First-principles data

amorphous phase of In-Ga-Zn-O with 1:3:2 cation stoichiometry, nearest metal to an H on metal at interstitial H (charge -1) | HSE06 ΔSCF on r2SCAN geometries (remark: not checked against measurements; a learned potential made the glass; some sites include a lasting rearrangement of the glass; most sites probably have a lower form) | scatter (1σ) of the core-level Ga 2p binding-energy shift (over 12 sites where that is Ga): 0.27 eV | scatter (1σ) of the core-level In 3d binding-energy shift (over 5 sites where that is In): 0.35 eV